Computed values

Task: estimate the r2SCAN+rVV10 result for caesium dihydrogen phosphate (CsH2PO4) (#43).
Answer: volumetric mass density 3.32 g/cm^3, decomposition energy (negative if stable) -12 meV atom⁻¹ and energy of cohesion 4.55 eV per atom
Experimentally, CsH2PO4 (P21/m) has a density of 3.304 g/cm³ (298 K).

Q: What does r²SCAN give for NaAgPdCl6 (#149)?
A: The volumetric mass density is 3.70 g/cm^3 and the energy of cohesion is 2.64 eV per atom.

Task: estimate the GGA-PBEsol result for LiSr2RhH6 (#123).
Answer: volumetric mass density 4.53 g/cm^3 and Fermi-level density of states 0.09 per eV per atom

Task: estimate the r2SCAN+rVV10 result for RaCuSeF (#129).
Answer: volumetric mass density 7.54 g/cm^3, decomposition energy (negative if stable) -18 meV atom⁻¹ and energy of cohesion 4.54 eV per atom

Task: estimate the r2SCAN+rVV10 result for tetragonal CsPb2Cl5.
Answer: volumetric mass density 5.08 g/cm^3, decomposition energy (negative if stable) -20 meV atom⁻¹ and energy of cohesion 3.40 eV per atom

Q: What does r²SCAN give for LiNiZnGe (#216)?
A: The volumetric mass density is 6.87 g/cm^3, the decomposition energy (negative if stable) is 37 meV atom⁻¹, the energy of cohesion is 3.18 eV per atom and the Fermi-level density of states is 0.27 per eV per atom.

Q: What does r²SCAN give for ordered Cs0.2Li0.8Cl (#65)?
A: The volumetric mass density is 2.51 g/cm^3 and the energy of cohesion is 3.44 eV per atom.

Q: What does r²SCAN give for YPd2Al3 (P6/mmm)?
A: The volumetric mass density is 6.07 g/cm^3, the decomposition energy (negative if stable) is -35 meV atom⁻¹, the energy of cohesion is 4.75 eV per atom and the Fermi-level density of states is 0.37 per eV per atom.

Task: estimate the r²SCAN result for Al3BS6 (#8).
Answer: volumetric mass density 2.59 g/cm^3 and energy of cohesion 4.43 eV per atom

Task: estimate the r²SCAN result for LiSc2Ir (Fm-3m).
Answer: volumetric mass density 6.93 g/cm^3, decomposition energy (negative if stable) -30 meV atom⁻¹, energy of cohesion 4.88 eV per atom and Fermi-level density of states 0.59 per eV per atom

Q: What does r²SCAN give for Sr2CaTeO6 (#14)?
A: The volumetric mass density is 5.23 g/cm^3, the decomposition energy (negative if stable) is -39 meV atom⁻¹ and the energy of cohesion is 5.12 eV per atom.

Task: estimate the r²SCAN result for CsZnInTe3 (#38).
Answer: volumetric mass density 5.04 g/cm^3 and energy of cohesion 2.67 eV per atom